At the rev-vdW-DF2 level, the reaction Ni(CH3CH(CH3)NC(CH3)NC(CH3)CH3)(iPr-amd)* → Ni(iPr-amd)* + CH3CH(CH3)NC(CH3)NC(CH3)CH3* on Al-terminated Ni2Al3(10-11) (iPr-amd: N,N'-diisopropylacetamidinate) (remark: this method puts whole depositions too far uphill) shows a reaction energy for separately adsorbed reactants and products of -1.33 eV.
According to optB88-vdW//rev-vdW-DF2, the Ir(CH2CHCH2)3* + O* → Ir(CH2CHCH2)2* + CH2CH(CH2)O* step on the (100) surface of Ir (remark: the same calculation in rev-vdW-DF2 missed its lab check; only an estimate, as no saddle converged) has a ΔE‡ from the separately adsorbed reactants of 0.29 eV.
At the r2SCAN level, a Zn atom (bonded to 4 O; 2.82 Å from the defect) at an O vacancy (charge 0; the missing O was bonded to 1 Ga and 3 Zn; nearest metals Ga at 1.5 Å, Zn at 1.6 Å, Zn at 2.7 Å, Zn at 2.8 Å and Zn at 3.1 Å) in amorphous gallium zinc oxide with an atomic Ga:Zn ratio of 1:5 (remark: such values missed their lab check; a learned potential made the glass) shows a nuclear quadrupole coupling constant C_Q of ⁶⁷Zn of -27.5 MHz and an EFG asymmetry parameter η of 0.75.
According to r2SCAN on HSE06 geometries, Cu at the Ge position (Cu_{Ge}) in rutile germania [P42/mnm, #136] (charge 0, spin 3/2, about Cs symmetry, nucleus: Ge with 6 O at 1.82 to 1.97 Å, 2.95 Å from the atom with the most spin) has a nuclear quadrupole coupling constant CQ of ⁷³Ge of 20.1 MHz and a Voronoi atomic spin population ρ of -0.008 electrons.